First-principles data

Calculations on amorphous Ti0.49Ta0.25Zr0.14Nb0.12O2.19 with r2SCAN with HSE06's shift (remark: a learned potential made the glass) yield a calculated optical band gap Eg from the Tauc plot of 4.17 eV and a refractive index at 633 nm of 2.287.
With r2SCAN with HSE06's shift, we obtain for amorphous Ge0.88Ta0.12Ox (remark: a learned potential made the glass) a calculated optical band gap Eg from the Tauc plot of 5.03 eV and a refractive index at 633 nm of 1.679.
With r2SCAN with HSE06's shift, we obtain for amorphous Sb40Ge27Te33 (remark: a learned potential made the glass; this method failed a lab check: Tauc gap, between like materials) a calculated optical band gap Eg from the Tauc plot of 0.334 eV.
Calculations on amorphous Al0.49Hf0.39La0.12O1.7 with r2SCAN with HSE06's shift (remark: a learned potential made the glass) yield a calculated optical band gap Eg from the Tauc plot of 5.97 eV and a refractive index at 633 nm of 1.910.
With r2SCAN with HSE06's shift, we obtain for amorphous Se0.34Ge0.33S0.33 (remark: a learned potential made the glass; this method failed a lab check: Tauc gap, between like materials) a calculated optical band gap Eg from the Tauc plot of 1.81 eV.
With r2SCAN with HSE06's shift, we obtain for amorphous ZrSiOx (Zr:Si = 73:27) (remark: a learned potential made the glass) a calculated optical band gap Eg from the Tauc plot of 5.26 eV and a refractive index at 633 nm of 2.008.
With r2SCAN with HSE06's shift, we obtain for amorphous HfZrON (30.1 at.% Hf, 7.5 at.% Zr, 36.8 at.% O and 25.6 at.% N) (remark: a learned potential made the glass) a calculated optical band gap Eg from the Tauc plot of 3.34 eV and a refractive index at 633 nm of 2.440.
With r2SCAN with HSE06's shift, we obtain for amorphous Ti0.4Zn0.27Ge0.18Ta0.15O1.81 (remark: a learned potential made the glass) a calculated optical band gap Eg from the Tauc plot of 4.30 eV and a refractive index at 633 nm of 2.128.
With r2SCAN with HSE06's shift, we obtain for amorphous Se0.39Sb0.35Ge0.26 (remark: a learned potential made the glass; this method failed a lab check: Tauc gap, between like materials) a calculated optical band gap Eg from the Tauc plot of 0.711 eV.
Calculations on amorphous Sb60In6Te29Se5 with r2SCAN with HSE06's shift (remark: a learned potential made the glass; this method failed a lab check: Tauc gap, between like materials) yield a calculated optical band gap Eg from the Tauc plot of 0.249 eV.
With r2SCAN with HSE06's shift, we obtain for amorphous silicon zirconium calcium oxynitride (Si0.65Zr0.25Ca0.1O0.872N0.685) (remark: a learned potential made the glass) a calculated optical band gap Eg from the Tauc plot of 3.73 eV and a refractive index at 633 nm of 1.975.
With r2SCAN with HSE06's shift, we obtain for amorphous Se0.44Sb0.29Ge0.14Te0.13 (remark: a learned potential made the glass; this method failed a lab check: Tauc gap, between like materials) a calculated optical band gap Eg from the Tauc plot of 1.06 eV.